Computed values

DFT-PBE predicts that B1 ScN (under an applied pressure of 4 GPa) has a near-Fermi-level density of states (DOS, window half-width ≈ 0.2 eV) of 0.024 states/eV per atom.
PW91 predicts that InTe-II (under biaxial strain of -3% in the (111) plane, other dimensions fixed) has a near-Fermi-level density of states (DOS, window half-width ≈ 0.2 eV) of 0.418 states/eV per atom and an average v_F of 10.86 10⁵ m/s.
PBE+SOC predicts that Ag (remark: doubtful) has a near-Fermi-level density of states (DOS, window half-width ≈ 0.2 eV) of 0.275 states/eV per atom.
DFT-PBE gives TiTaRu2 in P-6m2 a near-Fermi-level density of states (DOS, window half-width ≈ 0.2 eV) of 0.985 states/eV per atom and an average v_F of 3.436 10⁵ m/s.